Computed values

1. α-aluminum oxide, Al vacancy, charge +1, spin 1, about C1 symmetry, nucleus: Al with 6 O at 1.84 to 2.01 Å, 1.87 Å from the atom with the most spin, mean of 2 alike: r2SCAN on HSE06 geometries (remark: the state is in doubt) quadrupole coupling eQVzz/h of ²⁷Al -1.97 MHz, net spin on the atom (in its Voronoi cell) -0.005 electrons